Calculated properties

Task: estimate the r2SCAN meta-GGA result for PdPuO4 (P21/c).
Answer: distance to the next valence band of its spin 0.00 eV

Task: estimate the r2SCAN meta-GGA result for LiNpMo2O8 (C2).
Answer: distance to the next valence band of its spin 0.01 eV

Task: estimate the r2SCAN+U result for GaVMoO6 (P42nm).
Answer: distance to the next valence band of its spin 0.00 eV

Task: estimate the r2SCAN+rVV10 result for RbUS3 (Pm-3m).
Answer: distance to the next valence band of its spin 0.00 eV

Q: What does r2SCAN meta-GGA give for HgPdF4 (P21/c)?
A: The distance to the next valence band of its spin is 0.00 eV.

Q: What does r2SCAN meta-GGA give for Cs4KAg3F12 (I4/mmm)?
A: The distance to the next valence band of its spin is 0.00 eV.

Q: What does r2SCAN meta-GGA give for BiPaMoO6 (P-31c)?
A: The distance to the next valence band of its spin is 0.00 eV.

Task: estimate the r2SCAN+rVV10 result for BaCuCrTe3 (P21/m).
Answer: distance to the next valence band of its spin 0.03 eV